Compound & Space group & Case & Functional & ΔV/V [%] \\
\hline
Cd4 O4 Sb1 Y1 & P4/mmm, no. 123 & at 5 GPa & GGA-PBE & -5.726 \\
Ge1 Sb2 Se4 & I-4m2, no. 119 & at 1.5 GPa & GGA-PBE & -2.730 \\
P1 S1 Te2 Y2 & P-3m1, no. 164 & at 4 GPa & r²SCAN & -5.375 \\
Br1 Cu2 Sb1 & P3m1, no. 156 & at 0.5 GPa & PBE+D3(BJ) & -1.438 \\
Al2 O6 Sr1 Zr1 & P4/mmm, no. 123 & at 6 GPa & GGA-PBEsol & -2.691 \\
Al2 Ru1 & I4/mmm, no. 139 & at 5 GPa & GGA-PBEsol & -2.594 \\
Mg1 O6 Pr2 Sn1 & P4/mmm, no. 123 & at 5 GPa & GGA-PBEsol & -2.785 \\
I1 In1 P1 Sc1 & P4mm, no. 99 & at 1.5 GPa & rev-vdW-DF2 & -6.052 \\